Calculations on the reaction O-[C6H11]* + HfCl4 → O-HfCl3* + [C6H11]Cl* at a full inhibitor layer of 3-hexyne (bound by hexyne + H* → C6H11*; 2.8 per nm²), less one molecule per cell, on OH-terminated wz-CoO(0001), 5.7 bridge-bonded OH per nm², a model for cobalt's native oxide (1.40 nm² cell) with r²SCAN+rVV10 (remark: an unconfirmed saddle) yield a length of the reacting C–Cl bond in the transition-state structure of 1.84 Å, a length of the reacting Hf–O bond in the transition-state structure of 1.93 Å, a length of the reacting C–O bond in the transition-state structure of 1.95 Å and a length of the reacting Hf–Cl bond in the transition-state structure of 2.83 Å.